Calculated properties

Compound  Case  Functional  Length of the new Si-S bond in the product [Å]
Ge(100)-(2×1), with one SH and one H on each dimer, and every SH on the same side of the row  reaction S-H* + SiH3(NiPr2) → S-SiH3* + HNiPr2 (first ligand exchange), 1.28 nm² cell  r²SCAN+rVV10  2.13